Computed values

HSE06 hybrid DFT predicts that Cd4MgSe2Te3 (Cm) has a theoretical width of the largest electronic gap close to EF of 1.201 eV and a theoretical energy separation between the highest filled and lowest empty states of 1.201 eV.
r2SCAN meta-GGA predicts that Zr_Cu in Al3Cu2 (P-3m1) (1 out of 18) has a lattice parameter a of 4.154 Å, a length of lattice vector c of 5.069 Å, a mean distance between the dopant and its 11 nearest neighbours of 2.773 Å and a ΔV_atom/V_atom of 3.384 %.
MGGAC predicts that Vac_Cu^0 (next to 6 Al, 3 Cu and 1 Ru) in Al5Cu4Ru (Cm) (30-atom host supercell) has an electronic density of states near the Fermi level (within about 0.4 eV) of 0.333 states/eV per atom.
DFT-LDA gives the (010) facet of BeS2Zn (Pmn21) (14.5 Å thin film) (remark: doubtful: it includes the strain energy of another functional's geometry) a γ_surf of 0.8 J/m².
PBEsol+D3(BJ) predicts that the (110) surface of Li2SiO3 (Cmc21) (4.7 Å film) has an ionization potential of 5.6 eV.
PET-OMat-S (machine-learned potential) predicts that inverse Heusler AlCoMn2 has an atomic volume of 12 Å³/atom.
GGA-PBEsol predicts that the (100) facet of PPdSr (I41md) (10.5 Å thin film) has an electronic density of states near the Fermi level (within about 0.2 eV) of 0.537 states/eV per atom.
r2SCAN meta-GGA gives Cu_Zn in InPt2SrZn (I-4m2) (1 out of 5) an energy of substitution of 0.7 eV.
r2SCAN+D3(BJ)-ATM predicts that F_O (1-fold site) in CaO8S2Sr (P-3m1) (1 out of 24) has a total spin moment per cell of 1 μB and a largest local spin magnetic moment μ_spin of 0.242 μB.
HISS predicts that ORb2S2Zn2 (C2/m) has a theoretical width of the largest electronic gap close to EF of 4.149 eV and a theoretical energy separation between the highest filled and lowest empty states of 4.149 eV.
GGA-PBEsol gives the (110) facet of Ta4TiW5 (P4/mmm) (6.8 Å thin film) a γ_surf of 3.1 J/m².
MACE-MPA-0 (machine-learned potential) predicts that Vac_Al^0 (site 1 of 2) in Al2O6SnZn (R3) (vs. pure elements, 40 atoms/cell) has a formation enthalpy of 10.3 eV.
PET-OMat-S (machine-learned potential) predicts that Vac_C^0 in Au3C6KN6Ni (P312) (vs. pure elements, 34 atoms/cell) has a formation enthalpy of 3.2 eV.
DFT-LDA gives Li_i^0 in ordered Ge0.25Si0.75 (P31m) (72-site supercell, μ_Si at the Si-rich limit) (remark: doubtful: it includes the strain energy of another functional's geometry) a formation enthalpy of -0.1 eV.
r2SCAN meta-GGA gives Vac_F^0 in F6OsRb2 (P-3m1) (27-atom host supercell) an avg. 1NN radial relaxation around the defect (+ outward, − inward) of -0.091 Å and a greatest distance moved by any host atom of 0.362 Å.
HSE06 hybrid DFT gives Vac_Po^0 in LiNaPo (P4/nmm) (vs. pure elements, 24 atoms/cell) (remark: doubtful: it includes the strain energy of another functional's geometry) a formation enthalpy of 3.7 eV.
r2SCAN+D3(BJ) gives Hf3S2Se8Ti2 (C2/m) a lattice parameter a of 13.65 Å, a lattice parameter b of 3.652 Å and a length of lattice vector c of 14.10 Å.
GGA-PBEsol gives As_P in MgNiP (P63/mmc) (1 out of 8) an electronic density of states near the Fermi level (within about 0.4 eV) of 0.478 states/eV per atom.
GGA-PBEsol predicts that the (100) facet of MoNb6Ru (I4/mmm) (11.3 Å thin film) has a γ_surf of 2.7 J/m².
r2SCAN meta-GGA predicts that Re_Zn in zinc tungsten oxide (ZnWO4) (P2/c) (1 out of 4) has a lattice parameter a of 4.659 Å, a lattice parameter b of 5.709 Å, a length of lattice vector c of 5.003 Å, a mean distance between the dopant and its 6 nearest neighbours of 2.038 Å and a ΔV_atom/V_atom of 0.504 %.
WC predicts that L12 Rh3Ti has an electronic density of states near the Fermi level (within about 0.4 eV) of 0.899 states/eV per atom.
r2SCAN meta-GGA predicts that CN2Nb6 (P312) has an electronic density of states near the Fermi level (within about 0.4 eV) of 0.340 states/eV per atom.
OFR2 predicts that Pb_Al (site 2 of 4) in Al4Pt2TiW (Pmm2) (1 out of 16) has an electronic density of states near the Fermi level (within about 0.4 eV) of 0.550 states/eV per atom.
HISS+SOC gives the (110) surface of HfTa3Si2 (Fmm2) (4.4 Å film) an electronic density of states near the Fermi level (within about 0.2 eV) of 0.531 states/eV per atom.